* CaF2 (space group Fm-3m), P migration by the interstitial mechanism, path: the lowest for long-range travel within one plane, charge -1: r2SCAN (remark: not checked against measurements) migration barrier 0.19 eV
* bare W(110), O atom (bonded to 3 W of the surface; one of 4 alike) of reacted RuO4 (split into Ru (on W) and 4 × O (on W)), coverage 0.88 per nm²: RPBE ΔSCF on r2SCAN+rVV10 geometries (remark: not checked against measurements; other products may be lower) chemical shift of the oxygen 1s binding energy relative to oxygen bonded to ruthenium in RuO₄ vapour, corrected by adding the work function of the adsorbate-free surface -3.96 eV
* fluorinated (1̄11)-oriented slab of monoclinic HfO₂ with 18.3 × 10¹⁴ fluorine atoms per cm², reaction Hf* + 4 F* + H2(g) → Hf vacancy + HfHF3(g) + HF(g) at a top Hf atom (originally bonded to already come out onto the surface, 6.3 Å from its site, and has 6 F), 1.31 nm² cell of a rebuilt version of the surface: HSE06-D3(BJ)//r2SCAN+rVV10 (remark: r2SCAN+rVV10 missed its lab check on which materials etch; the surface has many rebuilt forms, and lower ones may exist; the surface is metastable, as it has a lower form) overall energy of reaction per atom etched 4.60 eV
* monoclinic ZrO₂, titanium on the zirconium site (Ti_Zr), charge +2, spin 1, about C1 symmetry, nucleus: O with 1 Ti at 1.89 Å and 2 Zr at 2.21 to 2.41 Å, 2.54 Å from the atom with the most spin: DD-PBE0 on HSE06 geometries (remark: a lower, rearranged state exists) ¹⁷O A_iso -23.9 MHz, ¹⁷O anisotropic HFCC A_aniso (A∥ = A_iso + 2A_aniso) -12.8 MHz, ¹⁷O quadrupolar coupling constant C_Q -2.74 MHz, local spin population from Voronoi analysis 0.301 electrons
* wurtzite AlN with Sc on 41.7% of the cation sites, (0001) film at +3% biaxial strain, one quasi-random Al28Sc20N48 cell, single domain: r2SCAN+rVV10 (remark: not checked against measurements) 31 component of the piezoelectric stress tensor e -0.87 C/m2, 15 component of the piezoelectric stress tensor e -0.05 C/m2, effective e31 of a clamped film -6.69 C/m2
* wurtzite GaN, interstitial fluorine atom neighboring an interstitial fluorine atom (Fᵢ–Fᵢ), charge -1, spin 1/2, about Cs symmetry, nucleus: N with 3 Ga at 1.90 to 1.96 Å, with the most spin: HSE06 net p-electron spin within the atom's projector augmented-wave sphere 0.552 electrons
* the second transition state in the aqueous cleavage of the Si-N bond of SiF3-N(SiH3)2 (a cluster model of silicon nitride) by HCl, 3 further explicit waters, etchant at 1 mol/L, its parts already together, associative path; at this point: H transfer: B3LYP-D4/C-PCM Si-N bond distance (bond to the leaving group) 1.729 angstrom, imaginary-mode frequency ν_i (magnitude) 517 cm^-1
* threefold-coordinated Ge atom with one dangling bond and three Ge neighbours, near the interface between GeO₂ and Ge(001), 1.5 Å into the Ge from interface 2, total charge 0, reaction: Ge• + H2 → Ge-H + H: HISS + transition-state theory with a kT/h prefactor (remark: one path at one site in one model; the released atom ends up bonded, not free; the reactants have a lower arrangement; not checked against measurements) order of magnitude, log10(k/s⁻¹), of the forward rate with zero-point vibrational energy correction at 125 °C 2.3, order of magnitude, log10(k/s⁻¹), of the forward rate with zero-point vibrational energy correction at 400 °C 6.9
* a parallel bilayer of InSe in AbbA BccB stacking, sites lettered from the bottom, anions in capitals: r2SCAN+rVV10 (remark: not checked against measurements) highest valence-band energy minus the top-side vacuum energy, at 0.15 of the way from the Γ point to the K point -5.942 eV, fraction of the VBM probability density in layer 1 from the bottom 50 %, fraction of the VBM probability density in layer 2 from the bottom 50 %, E_CBM at Γ w.r.t. the vacuum above the top surface -4.415 eV, layer 1 contribution to the CBM (layers counted from the bottom) 48 %, layer 2 contribution to the CBM (layers counted from the bottom) 52 %
* gas-phase dissociative ionization e⁻ + ZrCpCl2 → ZrCl2 + Cp⁺ + 2 e⁻: r2SCAN-D4//ωB97X-D3(BJ) (remark: not checked against measurements) 0 K thermochemical limit for the reaction 12.77 eV
* a-In–Ga–Zn–O with cation ratio In:Ga:Zn = 3:2:1, O vacancy holding one H (charge +1): r2SCAN (remark: not checked against measurements; a learned potential made the glass; without the cell's charged background, about 0.2 eV higher per unit of positive charge; with the core hole its sign may differ; some sites include a lasting rearrangement of the glass) average over 6 defect sites of the mean initial-state O 1s core-level binding-energy shift of O atoms within 4 Å of the defect, relative to the same atoms without the defect 0.16 eV, defect-induced change in the average initial-state 1s binding energy of the same oxygen atoms within 4 Å of the defect (minimum across 6 sites) 0.01 eV, initial-state O 1s binding energy shift (averaged over O atoms within 4 Å of the defect, relative to the same atoms in the defect-free structure, maximum of 6 sites) 0.35 eV
* gas-phase dissociative ionization e⁻ + Mo(iPrCp)2H2 → Mo(iPrCp)H2 + iPrCp⁺ (rearranged) + 2 e⁻: ωB97M-V//ωB97X-D3(BJ) (remark: not checked against measurements) 0 K thermochemical limit for the reaction 12.00 eV
* subsurface interstitial O under the Si-terminated TaSi2(10-12) surface, 1.0 O atoms/nm², most stable site 2.15 to 4.3 Å deep: BEEF-vdW on rescaled rev-vdW-DF2 geometries (remark: the same calculation in rev-vdW-DF2 missed its lab check on pure metals) ΔE_abs of O vs. gas-phase H₂O − H₂ (negative = exothermic) 1.85 eV, energy relative to the adsorbed state O* 3.25 eV
* gas-phase reaction [Zn(SMe)2]2 → 2 Zn(SMe)2: r2SCAN-D4//PBE0-D3(BJ) (remark: not checked against measurements) enthalpy of dissociation at 298 K 137.8 kJ/mol
* non-crystalline SiO₂ with 4.1 surface OH groups per square nanometer, reaction O-H* + HfCp2Cl2 → O-Hf(C5H5)Cl2* + CpH (HfCp2Cl2 = dichlorobis(cyclopentadienyl)hafnium), in-plane cell area 1.45 nm²: r2SCAN+rVV10 (remark: not checked against measurements; includes a surface proton's move; one patch of a glass that a learned potential made; the slab has a lower form) ΔE_r for forming the adsorbed products from the non-interacting reactants -1.10 eV, reaction energy from the separated reactants to the separated products -0.76 eV, gaseous product desorption energy 0.34 eV
* gaseous Mo(O2CH)⁺, quintet, cation of: (formato)molybdenum: ωB97X-D3(BJ) stockholder (Hirshfeld) charge on Mo 1.02 e, Hirshfeld charge on the formato ligand -0.02 e, Hirshfeld atomic spin population of molybdenum 3.84, Hirshfeld spin population on the formato ligand 0.17
* gas-phase abstraction pathway from TiI₄ + SiCl₃ to TiI₃ + SiCl₃I: ωB97M-V//ωB97X-D3(BJ) (remark: this method missed its lab check on transition metals' reaction enthalpies) enthalpy change from reactants to products at 298 K -112.5 kJ/mol, ΔG_rxn (100 °C, 1 bar) -118.3 kJ/mol, ΔG_rxn (200 °C, 1 bar) -120.2 kJ/mol, ΔG_rxn (300 °C, 1 bar) -122.3 kJ/mol, ΔG_rxn (400 °C, 1 bar) -124.4 kJ/mol
* aqueous [In(NH3)5(H2O)]³⁺, octahedral, singlet: ωB97M-V/SMD//B3LYP-D4 with no outer waters E_HOMO -11.372 eV, LUMO level (possibly a diffuse orbital) 0.032 eV, solvation energy ΔE_solv in implicit solvent -1777.4 kJ/mol, total dipole moment (COM origin) 1.95 D
* single N₂ molecule in an interstitial position in amorphous InGaZnO₄, Fermi level at the bottom of the conduction band, with N₂ gas as the reference state: r2SCAN (remark: a learned potential made the glass; not checked against measurements; without dispersion) SD of E_f over sites next to voids (q = 0) 0.49 eV
* reaction Ir(CH2CHCHCH2)(Cp)* → Ir(cyclo[CCHCHCHCH])(CH2CHCHCH2)* + H* on Ir(211): r2SCAN+rVV10//rev-vdW-DF2 (remark: this method puts whole depositions too far uphill) reaction energy E_rxn, non-interacting separate adsorbates -2.02 eV
* gas-phase dissociation Zr(OMe)4(CO) → Zr(OMe)3(CO) + OCH3: PBE0-D3(BJ)//ωB97X-D3(BJ) (remark: not checked against measurements) dissociation energy at 0 K 4.02 eV
* amorphous In-Ga-Zn oxide (In:Ga:Zn = 5:1:6), Zn atom (bonded to 4 O; 2.25 Å from the defect) at an O vacancy (charge +2; the missing O was bonded to 2 In and 2 Zn; nearest metals In at 2.2 Å, Zn at 2.2 Å, Zn at 2.2 Å, In at 2.3 Å and Zn at 3.6 Å): LAK on r2SCAN geometries (remark: such values missed their lab check; a learned potential made the glass; includes a lasting rearrangement of the glass) C_Q (e²qQ/h) of ⁶⁷Zn 21.4 MHz
* SiO₂ on 4H-SiC(0001) and (000-1), O atom (bonded to 1 Si at 1.53 Å; 0.0 Å from the defect's centre; 3.4 Å into the amorphous SiO2 from the interface at the Si face (0001) of 4H-SiC) at an O dangling bond (backed by one Si) (charge -1; 3.4 Å into the amorphous SiO2 from the interface at the Si face (0001) of 4H-SiC) in a stack: r2SCAN ΔSCF on HSE06 geometries (remark: atoms' shifts narrowly missed their lab check; one small model of the interface) O 1s binding energy shift with respect to the same atom without the defect -4.77 eV
* MFM capacitor at 0 V (ferroelectric: tetragonal P4mm BaTiO₃ (001), both electrodes: Pt (001)), 21 cation planes thick, ending in BaO, fcc Pt strained to fit the film, abrupt single-domain model: HSE06 band edges on the r2SCAN+rVV10 line-up (remark: this method missed its lab check) electron Schottky barrier height with polarization pointing away from the interface 1.00 eV, electron injection barrier at the electrode to which the polarization points 1.46 eV, hole SBH at the interface on the tail side of the polarization vector 2.34 eV, φ_Bp at the interface where P points from the film into the electrode 1.88 eV
* pristine Ru(0001), reaction Ru(EtCp)2 → C14H17Ru* + H* (by C-H scission; Ru(EtCp)2 = bis(ethylcyclopentadienyl)ruthenium) at a full inhibitor layer of butylamine (bound by BuNH2 → C4H10N* + ½ H2; 2.5 per nm²), less one molecule per cell,, 1.57 nm² periodic slab, gas held at 10 Pa: transition-state theory on optB88-vdW//r2SCAN+rVV10 (remark: not checked against measurements; a higher saddle may lie on the way; an unconfirmed saddle; the inhibitors move aside, over an unknown barrier; with estimated vibrations) Arrhenius activation energy for reaction from the adsorbed state (250 °C) 0.18 eV, log10 of the first-order rate constant for reaction of the adsorbed species, in s⁻¹, at 250 °C 11.3, base-10 logarithm of the reverse rate coefficient in s⁻¹ at 250 °C 0.0, log10 γ (γ = reaction probability per collision) at 250 °C 0.0
* Al in place of one Ti atom 1.3 Å below the Al-terminated γ-TiAl(110) surface, indices of the four-atom cell: rev-vdW-DF2 vertical position of Al above the clean surface's outermost atoms -1.06 angstrom, off-site displacement of Al 0.25 angstrom, distance of the aluminum atom from the nearest neighboring aluminum atom 2.74 angstrom, distance from the aluminum atom to its nearest titanium neighbor 2.75 angstrom, atoms-in-molecules (AIM) charge of aluminum -0.23 e, max. host atom displacement 0.13 angstrom
* surface dissociation step CH₃OH* + * → CH₃O* + H* on Al/Ir-terminated IrAl(110): harmonic transition-state theory on r2SCAN+rVV10//rev-vdW-DF2 (remark: the same calculation in rev-vdW-DF2 missed its lab check on barriers) log10 k_fwd (s⁻¹) at 200 °C 8.9, log10 k_fwd (s⁻¹) at 300 °C 9.6, log10 k_fwd (s⁻¹) at 400 °C 10.1, log10 of the site-normalized backward rate constant in s⁻¹ at unit coverages, 300 °C 1.8, reactive sticking coefficient at 300 °C (log10) -0.1
* Ga-doped wurtzite AlN with Ga on 83.3% of cation sites, zero external stress, random alloy modelled by one Ga₄₀Al₈N₄₈ SQS: r2SCAN+rVV10 average volume per cation 22.30 Å³, ratio of lattice constants c/a 1.626, mean u parameter 0.3772
* gas-phase dissociative ionization e⁻ + Si2Me6 → SiMe2(SiMe3)⁺ + CH3 + 2 e⁻: r2SCAN-D4//ωB97X-D3(BJ) (remark: not checked against measurements) 0 K thermochemical limit for the reaction 9.59 eV
* bare Mo(110) surface, O atom (in C10H14CuO4; bonded to C and Cu, and to Mo of the surface) of the adsorbed product of the step Cu(acac)2 → Cu(acac)* + acac*, surface coverage 0.89 nm⁻²: RPBE ΔSCF on r2SCAN+rVV10 geometries (remark: its lab check passed, but had no case like this; the product may have lower forms) E_B(O 1s) (E_F = 0, calibrated to one experimental line) 531.30 eV
* diamond cubic Si (space group No. 227), interstitial hafnium atom (Hfᵢ), charge +2, spin 1, about C3v symmetry, nucleus: Si with 4 Si at 2.34 to 2.45 Å and 1 Hf at 2.85 Å, 2.85 Å from the atom with the most spin, mean of 3 alike: PBEsol on HSE06 geometries (remark: the ground state is unsure) local spin population from Voronoi analysis 0.099 electrons
* MoBr₄(a) + H(a) → MoBr₃(a) + HBr(a) on Mo₃Si(110) (Si-terminated): harmonic transition-state theory on RPBE//rev-vdW-DF2 (remark: probably too high; only an estimate, as no saddle converged) log10 of the forward rate constant in s⁻¹ at 200 °C, per site at unit coverages 5.5, log10 of the forward rate constant in s⁻¹ at 300 °C, per site at unit coverages 7.2, log10 of the forward rate constant in s⁻¹ at 400 °C, per site at unit coverages 8.5, log10 of the site-normalized backward rate constant in s⁻¹ at unit coverages, 300 °C 8.9